IrNi₁₅Ge₄ [P4/mmm] was studied in r²SCAN, where its Ge 4p PDOS per atom integrated over occupied states equals 3.1 and its occupied Ge 4p band centre relative to E_F equals -4.99 eV.

MoZr [P4/nmm] was studied in r²SCAN, where its Zr 4d PDOS per atom integrated over occupied states equals 3.1, its occupied Zr 4d band centre relative to E_F equals -1.59 eV, its Mo 4d PDOS per atom integrated over occupied states equals 5.2 and its occupied Mo 4d band centre relative to E_F equals -2.22 eV.

YLa₃Te₆ [Pnnm] was studied in r2SCAN+rVV10, where its Te 5p PDOS per atom integrated over occupied states equals 4.5 and its occupied Te 5p band centre relative to the VBM equals -2.30 eV.

Within r²SCAN, Ba4ZrTi3O12 [R-3m] is found to have a Ba 5p PDOS per atom integrated over occupied states of 5.9, an occupied Ba 5p band centre relative to the VBM of -10.76 eV, a Zr 4d PDOS per atom integrated over occupied states of 1.8, an occupied Zr 4d band centre relative to the VBM of -3.48 eV, a Ti 3d PDOS per atom integrated over occupied states of 2.0 and an occupied Ti 3d band centre relative to the VBM of -3.05 eV.

KGaH2 [Cmcm] was studied in r²SCAN, where its K 3p PDOS per atom integrated over occupied states equals 6.0, its occupied K 3p band centre relative to the VBM equals -14.86 eV, its Ga 4s PDOS per atom integrated over occupied states equals 1.0, its occupied Ga 4s band centre relative to the VBM equals -7.07 eV, its Ga 4p PDOS per atom integrated over occupied states equals 2.4 and its occupied Ga 4p band centre relative to the VBM equals -2.79 eV.

Within r²SCAN, Sc₈P₃NSe₃ [R3̄m] is found to have a Se 4p PDOS per atom integrated over occupied states of 4.8 and an occupied Se 4p band centre relative to E_F of -4.72 eV.

Cu₂BiTe₂ [P6₃/mmc] was studied in r2SCAN+rVV10, where its Bi 6s PDOS per atom integrated over occupied states equals 1.9, its occupied Bi 6s band centre relative to E_F equals -11.13 eV, its Bi 6p PDOS per atom integrated over occupied states equals 3.1, its occupied Bi 6p band centre relative to E_F equals -3.91 eV, its Cu 3d PDOS per atom integrated over occupied states equals 9.7 and its occupied Cu 3d band centre relative to E_F equals -3.26 eV.

Mo₂Cs₃O₆F₃ [P6₃/mmc] was studied in r²SCAN, where its F 2p PDOS per atom integrated over occupied states equals 5.6 and its occupied F 2p band centre relative to the VBM equals -3.09 eV.

Within r²SCAN, V₃Bi₃Sr₂O₁₄ [P1̄] is found to have a Bi 6s PDOS per atom integrated over occupied states of 1.7, an occupied Bi 6s band centre relative to the VBM of -7.78 eV, a Bi 6p PDOS per atom integrated over occupied states of 1.3, an occupied Bi 6p band centre relative to the VBM of -3.41 eV, a V 3d PDOS per atom integrated over occupied states of 3.0 and an occupied V 3d band centre relative to the VBM of -3.22 eV.

Within r2SCAN+U, Tl4VF7 [C2/m] is found to have a F 2p PDOS per atom integrated over occupied states of 5.6 and an occupied F 2p band centre relative to the VBM of -4.49 eV.

Yb(NH2)2 [I41/amd] was studied in r²SCAN, where its Yb 5d PDOS per atom integrated over occupied states equals 0.9, its occupied Yb 5d band centre relative to E_F equals -6.14 eV, its Yb 4f PDOS per atom integrated over occupied states equals 13.8, its occupied Yb 4f band centre relative to E_F equals -0.30 eV, its N 2p PDOS per atom integrated over occupied states equals 4.3 and its occupied N 2p band centre relative to E_F equals -6.71 eV.

zirconium phosphate sulfate (Zr₂(PO₄)₂(SO₄)) [Cc] was studied in r²SCAN, where its Zr 4d PDOS per atom integrated over occupied states equals 1.7, its occupied Zr 4d band centre relative to the VBM equals -4.05 eV, its P 3p PDOS per atom integrated over occupied states equals 1.0, its occupied P 3p band centre relative to the VBM equals -4.91 eV, its S 3p PDOS per atom integrated over occupied states equals 1.2 and its occupied S 3p band centre relative to the VBM equals -6.88 eV.